Calculated properties

dissociative electron attachment to gas-phase ZrO2 yielding O⁻ and ZrO was studied in r2SCAN-D4//ωB97X-D3(BJ) (remark: not checked against measurements; a ground state's spin is unsure), where its 0 K thermochemical threshold energy equals 5.14 eV. Within ωB97M-V/SMD//B3LYP-D4, the second intermediate in the aqueous cleavage of the Si-N bond of Si(SiH3)(NH2)2-NHSiH3 (a cluster model of silicon-rich nitride) by F⁻ (3 further explicit waters, etchant at 1 mol/L, associative path; at this point: adduct) is found to have a Wiberg index of the scissile Si–N bond to the leaving group of 0.40, an IAO partial charge of the central Si of 1.44 e, a leaving-nitrogen IAO charge of -0.97 e and a Si–F Wiberg index for the newly created bond of 0.46. Within LAK on r2SCAN geometries, a Zn atom (bonded to 4 O; 3.91 Å from the defect) at an O vacancy (charge 0; the missing O was bonded to 2 In and 2 Zn; nearest metals Zn at 1.8 Å, In at 1.9 Å, Zn at 2.2 Å, In at 2.5 Å and In at 2.9 Å) in amorphous In-Ga-Zn-O (In:Ga:Zn = 2:1:2) (remark: such values missed their lab check; a learned potential made the glass; it may ionize in a larger cell) is found to have a ⁶⁷Zn quadrupole coupling C_Q (eQV_zz/h) of -25.1 MHz. Within PBE0-D3(BJ)//ωB97X-D3(BJ), gaseous Si2HCl5 (name: pentachlorodisilane) (remark: not checked against measurements) is found to have a first VDE of the corresponding monoanion of 2.60 eV. The reaction O-H* + Ir(acac)3 → O-Ir(acac)2* + Hacac (first ligand exchange) on hydroxylated α-Al2O3(0001) with 15.3 bridging OH/nm² (1.37 nm² cell) was studied in ωB97M-V//r2SCAN+rVV10 (remark: not checked against measurements; a structure isn't fully relaxed), where its adsorption energy before reaction (negative if bound) equals -1.24 eV, its overall reaction energy, from separated reactants to separated products equals 1.81 eV, its reaction energy from separated reactants to separated products, best site found equals 0.58 eV and its reaction energy to the adsorbed product state, referenced to the separated reactants, before desorption equals 0.10 eV. Within DFT-LDA, α-PbO2-type TiO2 co-doped with 1 V on Ti sites and 1 N on O sites in 8 formula units (lowest arrangement found, stress-free) (remark: the same calculation in r2SCAN+rVV10 missed its lab check; these methods wrongly put other TiO2 phases below rutile; the α-PbO2-type cell's phonons weren't tested) is found to have a ΔE vs. rutile of -21.3 meV per formula unit. Within rev-vdW-DF2, the band of the scissor of NH2 bonded to Si (2 modes per cell) on amorphous Si2N2O surface terminated with 1.7 NH2, 3.4 OH and 3.4 NH groups per nm² (1.2 nm² cell) (remark: such values missed their lab check in r2SCAN+rVV10; one small patch, and a learned potential made the glass) is found to have a harmonic vibrational frequency (intensity-weighted average) of 1535 1/cm. the gas-phase reaction PdCp(allyl) + HF → Pd(allyl)F + CpH was studied in r2SCAN-D4//PBE0-D3(BJ) (remark: not checked against measurements), where its reaction enthalpy ΔHr at T = 298 K equals 95.6 kJ mol⁻¹. SiH3(NMe2) adsorbed on θ-TaN(0001), with a full layer of NH in the places of the next N (coverage 1.12 per nm², intact) was studied in r2SCAN+rVV10 (remark: an idealized termination), where its minimum H-bond length, surface N-H···N (H···acceptor distance) equals 2.20 Å and its largest Si-H bond length change, adsorbed minus free molecule equals 0.012 Å. Within B2GP-PLYP-D3(BJ)//ωB97X-D3(BJ), the gas-phase DEA reaction e⁻ + SiF → Si + F⁻ (remark: not checked against measurements) is found to have a 0 K thermochemical threshold energy of 2.68 eV. Within B2GP-PLYP-D3(BJ)//ωB97X-D3(BJ), the gas-phase DEA reaction e⁻ + LuBr → Lu + Br⁻ (remark: not checked against measurements; includes a large, rough spin-orbit shift; an atom's spin-orbit lowering may be too small) is found to have a 0 K thermochemical threshold energy of 1.83 eV. an isolated La⁰–Bi⁰ atom pair (lowest electronic state found, relative to the separate atoms) was studied in scalar-relativistic MP2 (remark: not checked against measurements), where its energy relative to the separated atoms at R = 0.45 Å equals 6868.9 eV, its energy relative to the separated atoms at R = 0.5 Å equals 4995.9 eV, its energy relative to the separated atoms at R = 0.6 Å equals 2748.8 eV, its energy relative to the separated atoms at R = 0.7 Å equals 1595.9 eV, its energy relative to the separated atoms at R = 0.8 Å equals 982.3 eV and its energy relative to the separated atoms at R = 0.9 Å equals 619.8 eV. Within transition-state theory with Eckart tunneling on r2SCAN-D4//ωB97X-D3(BJ), the gas-phase oxidative addition Ru(Me-amd)2(CO) + NH3 → RuH(Me-amd)2(NH2)(CO) (Me-amd: N,N'-dimethylacetamidinate) (remark: the same calculation in ωB97M-V missed its lab check on rates; may be far slower at low pressure) is found to have a log10 rate constant (cm3 molecule-1 s-1, 100 °C, high-P limit) of -23.9, a log10 rate constant (cm3 molecule-1 s-1, 200 °C, high-P limit) of -21.8, a log10 rate constant (cm3 molecule-1 s-1, 300 °C, high-P limit) of -20.4 and a log10 rate constant (cm3 molecule-1 s-1, 400 °C, high-P limit) of -19.3. Within LAK on r2SCAN geometries, a Ga atom (neighbours O at 1.86, 1.86 and 1.88 Å; nearest metal Ga at 2.76 Å; 1.92 Å from the defect) with the most spin in its sphere at an O vacancy (charge +1; the missing O was bonded to 4 Ga; nearest metals Ga at 1.9 Å, Ga at 2.3 Å, Ga at 2.3 Å, Ga at 2.4 Å and Ga at 3.2 Å) in amorphous In-Ga-O with In:Ga = 1:2 (remark: not checked against measurements; a learned potential made the glass; the isotropic part lacks core polarization; this form is never the stable one in HSE06) is found to have a Ga-69 isotropic HFCC of 2106 MHz, a smallest-magnitude principal value of the ⁶⁹Ga hyperfine tensor of 2021 MHz, an intermediate-magnitude principal value of the ⁶⁹Ga hyperfine tensor of 2023 MHz and a ⁶⁹Ga hyperfine tensor eigenvalue of greatest magnitude of 2273 MHz. near-interface O vacancy in HfO2/Si(001) (1.1 Å into the amorphous HfO2 from interface 1, the upper (001) face of Si against HfO2, total charge +1, reaction: H in the O vacancy → the vacancy + H on a nearby anion) was studied in HISS + transition-state theory with a kT/h prefactor (remark: one path at one site in one model; the products have a lower arrangement; not checked against measurements), where its decadic logarithm of the ZPVE-corrected rate constant of the reverse reaction in s⁻¹ at 125 °C equals -1.6 and its decadic logarithm of the ZPVE-corrected rate constant of the reverse reaction in s⁻¹ at 400 °C equals 4.5. Within DFT (r2SCAN), an O atom (bonded to 3 In and 1 Zn; 2.86 Å from the defect) at an O vacancy holding one H (charge -1; as H on metal; the missing O was bonded to 2 In and 1 Ga; nearest metals In at 1.7 Å, In at 1.8 Å, In at 2.1 Å, In at 3.0 Å and In at 3.6 Å) in amorphous In-Ga-Zn-O (In:Ga:Zn = 4:1:1) (remark: not checked against measurements; a learned potential made the glass; it may ionize in a larger cell; metals trap two of the electrons, and in HSE06 such forms are almost never as stable as charge +1; without the cell's charged background, about 0.2 eV higher per unit of positive charge; with the core hole its sign may differ) is found to have an initial-state ΔBE(O 1s) vs. the O mean in the defect-free film of 0.01 eV and an initial-state O 1s core-level binding energy shift relative to the same atom in the defect-free structure of -0.10 eV.